{"compound": "P21/m ZrSe3(001) on Pa-3 RuTe2(110)", "method": "r²SCAN+rVV10 with HSE06 band edges", "barrier height for holes going from ZrSe3 to RuTe2 [eV]": 0.537, "barrier height for electrons going from RuTe2 to ZrSe3 [eV]": 0.783}
{"compound": "InxGa1−xSb (x = 0.3125)/In0.1875Al0.125Ga0.6875Sb heterojunction (substrate: In0.25Al0.75Sb(001))", "method": "HSE06 with spin–orbit coupling", "barrier height for electrons going from In0.3125Ga0.6875Sb to In0.1875Al0.125Ga0.6875Sb [eV]": 0.143, "barrier height for holes going from In0.3125Ga0.6875Sb to In0.1875Al0.125Ga0.6875Sb [eV]": 0.0372, "calculated band gap of In0.3125Ga0.6875Sb [eV]": 0.255, "calculated band gap of In0.1875Al0.125Ga0.6875Sb [eV]": 0.436}